clean Si-Co-Si trilayer-terminated CoSi2(111), Mo atom (bonded to 6 F) of intact adsorbed MoF6, adsorbed at a surface density of 0.91 × 10¹⁴ per cm²; PBEsol ΔSCF on r2SCAN+rVV10 geometries (remark: its lab check passed, but had no case like this; partly dissociated, with a bond stretched by over 18%; its calibration, in a metal, may not carry over; at best metastable, as a reacted form is lower; about the mean of a spin-split line; less sure for a transition metal in a compound); Mo 3d5/2 core-level binding energy relative to EF (calibrated against one experimental peak) 229.30 eV
pristine Mo(110), surface Mo atom (bonded to H and 10 Mo, and to C of the adsorbate; 0.1 Å above the adsorbate-free surface's top heavy atom) beside intact adsorbed AlHMe2, adsorbed at a surface density of 0.89 × 10¹⁴ per cm²; r2SCAN ΔSCF on r2SCAN+rVV10 geometries (remark: its lab check passed, but had no case like this; partly dissociated, with a bond stretched by over 18%; at best metastable, as a reacted form is lower); Mo 3d5/2 core-level binding energy relative to EF (calibrated against one experimental peak) 227.77 eV; Mo 3d5/2 binding energy shift relative to the substrate peak -0.13 eV; initial-state term of ΔEB(Mo 3d5/2) relative to the substrate line -0.02 eV; final-state contribution to the Mo 3d5/2 core-level shift relative to the substrate peak -0.11 eV